The reaction Si-C + HBr → Si-Br + H-C of one molecule with one Si-C bond in amorphous SiC:H with a hydrogen content of 42 at.% (simulation cell Si40C44H60) (mean over 3 typical bonds) was studied in PBE0-D3(BJ) on r2SCAN+rVV10 geometries (remark: the same calculation in r2SCAN+rVV10 missed its lab check on reaction energies; the glass is a bond-switching model; many such bonds gave no path), where its net reaction energy E_rxn (reference: molecule in vacuum and empty glass matrix, negative values favorable) equals 1.06 eV.
The reaction O-H* + O-Zr(C5H5)(NMe2)2* → (O)2Zr(C5H5)(NMe2)* + HNMe2 (later ligand exchange; following O-H* + ZrCp(NMe2)3 → O-Zr(C5H5)(NMe2)2* + HNMe2; the grafted Zr is bonded to one O of the surface) on Si(100)-(2×1) with one Si–OH and one Si–H on every dimer (same-side OH ordering along the row) (1.18 nm² cell) was studied in r2SCAN+rVV10 (remark: not checked against measurements; may be largely strain), where its energy of the separated products relative to the initial state equals 0.02 eV, its ΔE to the adsorbed products (before desorption) equals -0.61 eV and its E_des of the gas-phase product equals 0.63 eV.
The reaction Ta-O + H2S → Ta-SH + H-O of one molecule with one Ta-O bond in amorphous Ta2O5 (at one 2.01 Å bond picked for a low transition state, with the attacked Ta bonded to 5 O, and the leaving O to 3 Ta at angles of 100° and 141° to the bond) was studied in PBE0-D3(BJ) on r2SCAN+rVV10 geometries (remark: the same calculation in r2SCAN+rVV10 missed its lab check on reaction energies; a learned potential made the glass; the search is unsure in glasses with a metal; the attacked bond doesn't fully break; the product is barely a minimum), where its net reaction energy E_rxn (reference: molecule in vacuum and empty glass matrix, negative values favorable) equals 0.65 eV.
Within r2SCAN+rVV10//rev-vdW-DF2, the reaction Si3H8* + F* → SiH3SiH2SiH2* + HF* on Si-terminated PtSi(011) (axes b < a < c) precovered with 5.1 F per nm² (1.58 nm² cell) (remark: not checked against measurements; it may split as it lands; the surface itself rearranges) is found to have a ΔE of reaction with adsorbates at infinite separation of 0.60 eV.
The etch step F2(g) → F (on a further Ge and a further Ge) + F (on the site's neighbour Ge), with the surface's Ge-Ge parted (the first reaction of F2 near the Ge-Ge back bond of (*Ge)2(*GeH)GeF) on Ge(100)(2×1) with two H atoms per dimer (one on each Ge) (1.28 nm² cell) was studied in rev-vdW-DF2//r2SCAN+rVV10 (remark: not checked against measurements), where its energy of the product state with respect to the non-interacting reactants equals -4.62 eV.
the elementary step CHCHCCH* + O* → CHCCHC* + OH* on Rh(100) was studied in r2SCAN+rVV10//rev-vdW-DF2 (remark: not checked against measurements), where its ΔE of reaction with adsorbates at infinite separation equals 0.06 eV.
the reaction TiCp2(NH)* → TiCp(NH)* + (Cp)* on N/Ti-terminated TiN(100) was studied in RPBE//rev-vdW-DF2 (remark: this method puts whole depositions too far uphill), where its ΔE of reaction with adsorbates at infinite separation equals -0.14 eV.
Within r2SCAN on r2SCAN+rVV10 geometries, the reaction P-O + H2S → P-SH + H-O of one molecule with one P-O bond in phosphosilicate glass with one P to eight Si (modelled as Si32P4O74) (at one 1.58 Å bond picked for a low transition state, with the attacked P bonded to 4 O, and the leaving O to 1 P and 1 Si at an angle of 143° to the bond) (remark: the same calculation in r2SCAN+rVV10 missed its lab check on reaction energies; the glass is a bond-switching model) is found to have a net reaction energy E_rxn (reference: molecule in vacuum and empty glass matrix, negative values favorable) of 0.23 eV.
the reaction of adsorbed cyclo[C(CH2CH3)(O)CHCHCHCH] with adsorbed O to adsorbed cyclo[C(CH2CH3)(O)CHCCHCH] and OH on Ir(100) was studied in r2SCAN+rVV10//rev-vdW-DF2 (remark: not checked against measurements), where its ΔE of reaction with adsorbates at infinite separation equals 0.23 eV.
Within r2SCAN+rVV10//rev-vdW-DF2, the reaction SiH3CH3* → SiH2CH3* + H* on Si-terminated IrSi(011) (axes b < a < c) precovered with 4.4 PF3 per nm² (1.57 nm² cell) (remark: not checked against measurements) is found to have a ΔE of reaction with adsorbates at infinite separation of -0.99 eV.
the reaction Al(CH3)I* → Al(CH3)* + I* on Al-terminated D023-ZrAl3(110) was studied in optB88-vdW//rev-vdW-DF2 (remark: this method puts whole depositions too far uphill), where its ΔE of reaction with adsorbates at infinite separation equals -0.16 eV.
the H-transfer step from adsorbed CHCCH2O to the Co(0001) surface, CHCCH2O* → CHCCHO* + H* was studied in RPBE//rev-vdW-DF2 (remark: not checked against measurements), where its ΔE of reaction with adsorbates at infinite separation equals -0.04 eV.